* STeZn2(11-20) slab [P3m1], 6.1 Å thick: PBE (remark: doubtful: it includes the strain energy of another functional's geometry) surface energy σ 0.24 J m-2
* CdPb(11-20) slab [R-3m], 10.1 Å thick: LDA (remark: doubtful: it includes the strain energy of another functional's geometry) surface energy σ 0.51 J m-2